{"compound": "melt-quenched amorphous InGaZnO4 (quench rate 3 K/ps)", "system": "O atom (bonded to 1 In and 2 Ga; to 2 In and 2 Ga without the defect; 3.24 Å from the defect) at an O vacancy holding one H (charge +1; as H on metal; the missing O was bonded to 3 Ga; nearest metals Ga at 1.6 Å, Ga at 2.1 Å, Ga at 2.7 Å, Ga at 2.8 Å and In at 3.3 Å)", "method": "r2SCAN", "remark": "such values missed their lab check; a learned potential made the glass; includes a lasting rearrangement of the glass", "¹⁷O quadrupole coupling constant (C_Q) [MHz]": 3.44, "asymmetry η_Q of the quadrupole coupling tensor": 0.35}